Calculated properties

[optB88-vdW//rev-vdW-DF2] HCOOH* dissociation to HCOO* + H* on CH2CHCH2/Ir(111) with 2.9 CH2CHCH2 species/nm², 1.03 nm² of surface per periodic cell (remark: the same calculation in rev-vdW-DF2 missed its lab check on clean surfaces' barriers): activation barrier relative to the adsorbed reactant = 0.13 eV, transition-state energy relative to the separately adsorbed products = 0.82 eV, coverage-induced shift of the transition-state energy from its clean-surface value, both relative to the gas phase = -0.17 eV
[optB88-vdW//rev-vdW-DF2] reaction TiCpCl3* → Ti(cyclo[CCHCHCHCH])Cl3* + H* on Si-terminated C54-TiSi2(111) precovered with 3.3 (Cp) per nm², 1.82 nm² of surface per periodic cell (remark: the same calculation in rev-vdW-DF2 missed its lab check on clean surfaces' barriers; a lower path may have been missed): activation barrier relative to the adsorbed reactant = 1.80 eV, transition-state energy relative to the gas-phase reactant = 0.95 eV
[rev-vdW-DF2] the reaction (CH3)2NNH2* → N(CH3)2* + NH2* on Ru(0001) precovered with 3.1 Me-amd per nm², 1.59 nm² cell, Me-amd: N,N'-dimethylacetamidinate (remark: this method missed its lab check on clean surfaces' barriers; the barrier may be too high, as the path starts above the reactants' lowest state): activation barrier relative to the adsorbed reactant = 1.00 eV, transition-state energy relative to the gas-phase reactant = 0.65 eV
[rev-vdW-DF2] N(CH3)2* release from Mo((CH3)3CN)2(N(CH3)2)2* to form Mo((CH3)3CN)2(N(CH3)2)* on Mo(110) bearing a coadsorbed B layer of 24.0 atoms per nm², 1.75 nm² of surface per periodic cell (remark: this method missed its lab check on clean surfaces' barriers; the search may have missed a lower arrangement of the layer): activation barrier relative to the adsorbed reactant = 0.32 eV, transition-state energy relative to the gas-phase reactant = -3.96 eV, coverage-induced shift of the transition-state energy from its clean-surface value, both relative to the gas phase = 0.01 eV
[r2SCAN+rVV10//rev-vdW-DF2] HCHO* dissociation to CH2* + O* on CH2CHCH2/Rh(111) with 3.0 CH2CHCH2 species/nm², 1.01 nm² of surface per periodic cell (remark: the same calculation in rev-vdW-DF2 missed its lab check on clean surfaces' barriers; the slab's lower magnetic state isn't used): activation barrier relative to the adsorbed reactant = 1.16 eV, transition-state energy relative to the separately adsorbed products = 1.47 eV, coverage-induced shift of the transition-state energy from its clean-surface value, both relative to the gas phase = 0.02 eV
[RPBE//rev-vdW-DF2] the reaction N2* → 2 N* on Al/Ru-terminated RuAl(110): activation barrier relative to the adsorbed reactant = 2.30 eV, transition-state energy relative to the gas-phase reactant = 1.78 eV
[r2SCAN+rVV10//rev-vdW-DF2] adsorbed cyclo[C(CH2CH3)(SiI3)CHCHCHCH] → adsorbed ethylcyclopentadienyl + adsorbed SiI3 on NiSi(010), Ni/Si-terminated, axes b < a < c (remark: the same calculation in rev-vdW-DF2 missed its lab check; the surface itself rearranges): activation barrier relative to the adsorbed reactant = 0.84 eV, transition-state energy relative to the gas-phase reactant = -1.69 eV
[optB88-vdW//rev-vdW-DF2] the reaction Ni(iPr-dad)2* → Ni(CH3CH(CH3)NCHCHNC(CH3)CH3)(iPr-dad)* + H* on Al/Ni-terminated NiAl(110) precovered with 7.3 CH3 per nm², 1.64 nm² cell, iPr-dad: 1,4-diisopropyl-1,4-diazabutadiene (remark: the same calculation in rev-vdW-DF2 missed its lab check on clean surfaces' barriers; the barrier may be too high, as the path starts above the reactants' lowest state): activation barrier relative to the adsorbed reactant = 1.30 eV, transition-state energy relative to the gas-phase reactant = 0.24 eV, coverage-induced shift of the transition-state energy from its clean-surface value, both relative to the gas phase = 0.99 eV
[optB88-vdW//rev-vdW-DF2] surface reaction Si3H8* → SiH3SiHSiH3* + H* over CoSi(100) (Co/Si termination) at an iPr-dad coverage of 0.6 per nm², 1.56 nm² cell, iPr-dad: 1,4-diisopropyl-1,4-diazabutadiene (remark: the same calculation in rev-vdW-DF2 missed its lab check on clean surfaces' barriers; an adsorbate has partly split; an adsorbed state may be short-lived; it may split as it lands): activation barrier relative to the adsorbed reactant = 0.32 eV
[rev-vdW-DF2] bond-breaking step that turns adsorbed Hf(NH3)I3 into adsorbed Hf(NH2)I3 plus hydrogen adatom on Hf/N-terminated HfN(100) (remark: this method missed its lab check; the barrier may be too low, as DFT didn't follow the whole path): activation barrier relative to the adsorbed reactant = 0.38 eV
[r2SCAN+rVV10//rev-vdW-DF2] decomposition of adsorbed SiCl3N(CH3)2 to adsorbed N(CH3)2 and adsorbed SiCl3 on Co/Si-terminated CoSi2(110) (remark: the same calculation in rev-vdW-DF2 missed its lab check; DFT didn't follow the whole path): activation barrier relative to the adsorbed reactant = 0.62 eV, transition-state energy relative to the gas-phase reactant = -0.18 eV
[r2SCAN+rVV10//rev-vdW-DF2] SiH2Br2(ads) → SiH2Br(ads) + Br(ads) on clean Si-terminated ZrSi2(021), axes c < a < b (remark: the same calculation in rev-vdW-DF2 missed its lab check; the saddle is mainly another motion than the bond's breaking): activation barrier relative to the adsorbed reactant = 0.21 eV, transition-state energy relative to the gas-phase reactant = -0.32 eV
[r2SCAN+rVV10//rev-vdW-DF2] RuCl4* → RuCl3* + Cl* step on CsCl-type RuSi(110) with Ru/Si termination and 16.5 Ru atoms nm⁻² of precoverage, 0.97 nm² of surface per periodic cell (remark: the same calculation in rev-vdW-DF2 missed its lab check on clean surfaces' barriers; the program warned about an electronic state; an adsorbed state may be short-lived; it may split as it lands; may be bound too weakly, as this method favours another spin): activation barrier relative to the adsorbed reactant = 0.07 eV
[rev-vdW-DF2] I transfer from adsorbed MoO2I2 to the Mo/Si-terminated tetragonal MoSi2(110) surface to give MoO2I* and I* (remark: this method missed its lab check; it probably has a faster way to split): activation barrier relative to the adsorbed reactant = 0.20 eV, transition-state energy relative to the gas-phase reactant = -4.27 eV
[RPBE//rev-vdW-DF2] CH3N(CH2)CH2CH2N(CH3)CH3 transfer from adsorbed Ni(CH3N(CH2)CH2CH2N(CH3)CH3)Cl2 to the Al-terminated Ni2Al3(10-11) surface to leave adsorbed NiCl2: activation barrier relative to the adsorbed reactant = 0.40 eV
[r2SCAN+rVV10//rev-vdW-DF2] reaction AlI3* → AlI2* + I* on Al-terminated θ-CuAl2(001) precovered with 15.7 Al per nm², 1.46 nm² of surface per periodic cell (remark: the same calculation in rev-vdW-DF2 missed its lab check on clean surfaces' barriers; an adsorbed state may be short-lived): activation barrier relative to the adsorbed reactant = 0.11 eV
[RPBE//rev-vdW-DF2] surface step CHCHCCC* → CHCHC* + C2* on aluminum/copper-terminated η2-CuAl(001), cell axes b < c < a (remark: the surface itself rearranges): activation barrier relative to the adsorbed reactant = 1.82 eV
[r2SCAN+rVV10//rev-vdW-DF2] TaF5* dissociation into TaF4* and F* on Al-terminated Al3Ta(110) with 17.9 preadsorbed Ta atoms per nm², 1.4 nm² of surface per periodic cell (remark: the same calculation in rev-vdW-DF2 missed its lab check on clean surfaces' barriers; an adsorbed state may be short-lived; it may split as it lands): activation barrier relative to the adsorbed reactant = 0.24 eV
[rev-vdW-DF2] *CH3C(CH)NH2 → *CH3C(C)NH2 + *H over Pt(111) (remark: this method missed its lab check): activation barrier relative to the adsorbed reactant = 0.49 eV
[r2SCAN+rVV10//rev-vdW-DF2] H loss from BH2N(C(CH3)(NCH(CH3)2))(CH(CH3)2)* on Co(0001) to give BHN(C(CH3)(NCH(CH3)2))(CH(CH3)2)* and H* (remark: the same calculation in rev-vdW-DF2 missed its lab check; a lower, chelated state may have been missed; its magnetic state may differ from rev-vdW-DF2's): activation barrier relative to the adsorbed reactant = 0.53 eV